Computed values

DFT (PBEsol) predicts that Mg2Bi2O7 [No. 12] has a calculated Eg of 0.6 eV.
HISS gives CdZnS2 [No. 160] (+1.5% shear strain between [0001] and [11-20]) a calculated Eg of 2.9 eV.